| crystal | symmetry | method | result |
|---|---|---|---|
| monoclinic Sb$_2$P$_5$O$_{16}$ | Pc | r2SCAN meta-GGA | volume 16.5 Å^3/atom |
| Na2Rh2GeSe6 | C2/m | r²SCAN shifted to the HSE06 gap | refractive index in the long-wavelength limit 3.13; high-frequency relative permittivity 9.82; real refractive index (589 nm) 4.19; zero-frequency electronic birefringence Δn(0) 0.619; birefringence at 589 nm 1.367; direct absorption onset at α = 1 μm⁻¹ 2.07 eV |
| tetragonal Hf$_4$CuZn | P4/mmm | r2SCAN meta-GGA | closest Hf–Cu contact distance 2.84 angstrom; closest Hf–Zn contact distance 2.89 angstrom |
| PdCuAu6 | P4/mmm | r2SCAN meta-GGA | Pd 4d PDOS at E$_F$ (states/eV/Pd atom) 0.24; Cu 3d PDOS at E$_F$ (states/eV/Cu atom) 0.067; Au 5d PDOS at E$_F$ (states/eV/Au atom) 0.11 |